DFT results

Lu₃TeS₂ [P-3m1] (at the lattice parameters of La₃TeS₂) was studied in PBEsol, where its c-axis resistivity scaling figure of merit (ρ0λ) equals 21.60 10⁻¹⁶ Ω m².
Within r2SCAN, BaCdCuAs2 [I-4m2] is found to have a c-axis resistivity scaling figure of merit (ρ0λ) of 21.41 10⁻¹⁶ Ω m².
Within r2SCAN, ordered Ca₀.₂Sr₀.₈ [R-3m] is found to have a c-axis resistivity scaling figure of merit (ρ0λ) of 36.50 10⁻¹⁶ Ω m².
Within r2SCAN, AlB₂ [P6/mmm] is found to have a c-axis resistivity scaling figure of merit (ρ0λ) of 6.825 10⁻¹⁶ Ω m².
Within PBEsol, Zn₂PdHf [P4/mmm] is found to have a c-axis resistivity scaling figure of merit (ρ0λ) of 21.15 10⁻¹⁶ Ω m².
Within r2SCAN, Zn₂Ir₂LaB [P4/mmm] is found to have a c-axis resistivity scaling figure of merit (ρ0λ) of 30.12 10⁻¹⁶ Ω m².
Within PBEsol, SrMgZn3 [I-4m2] is found to have a c-axis resistivity scaling figure of merit (ρ0λ) of 11.80 10⁻¹⁶ Ω m².
La2InCuSi2 [P-6m2] was studied in PBEsol (remark: doubtful: two programs disagree under PBEsol), where its c-axis resistivity scaling figure of merit (ρ0λ) equals 51.72 10⁻¹⁶ Ω m².